Simulation summary

With HSE06 hybrid DFT, we obtain for Ta$_4$WRu (P4/mmm) a theoretical band gap of 0.00 eV. With HSE06 hybrid DFT, we obtain for ordered Mg$_{0.25}$Zn$_{0.75}$Se$_{0.75}$Te$_{0.25}$(11-20) (P3m1) (10.3 Å slab) a theoretical band gap of 2.57 eV. With HSE06 hybrid DFT, we obtain for TaW$_2$Mo (Imm2) a theoretical band gap of 0.00 eV. With r2SCAN meta-GGA, we obtain for NbVO$_5$(010) (P2$_1$/m) (3.7 Å slab) a theoretical band gap of 2.49 eV. Calculations on NaLiZnSe2 (C2/m, no. 12) with HSE06 hybrid DFT yield a theoretical band gap of 2.76 eV. Calculations on TiAl$_8$ (I4/mmm) with HSE06 hybrid DFT yield a theoretical band gap of 0.00 eV. Calculations on a slab model of the (100) surface of SrPd$_2$Si$_2$ (≈8 Å thick, Pd → Cu substitution at the outermost Pd sites) with HISS+SOC yield a theoretical band gap of 0.00 eV. With HSEsol, we obtain for Ti$_3$AgTe$_6$ (R-3) a theoretical band gap of 0.00 eV.